Within HSE06 on r2SCAN geometries, an In atom (with a share of the trapped electrons; neighbours O at 2.11, 2.13 and 2.41 Å; nearest metal Zn at 2.61 Å; 4.38 Å from the defect) at interstitial H (charge -1; as a hydroxyl; nearest metals Zn at 2.5 Å, Zn at 2.5 Å, Zn at 2.7 Å, Zn at 3.2 Å and Zn at 3.6 Å) in low-density amorphous InGaZnO$_4$ (5.53 g/cm³) (remark: such values missed their lab check, which had only other elements; a learned potential made the glass; it may ionize in a larger cell; metals trap two of the electrons, and in HSE06 such forms are almost never as stable as charge +1; includes a lasting rearrangement of the glass; the sign means little, as η is near 1) is found to have a nuclear quadrupole interaction constant C_Q(¹¹⁵In) of -435 MHz and a quadrupolar asymmetry parameter η$_Q$ of 0.98.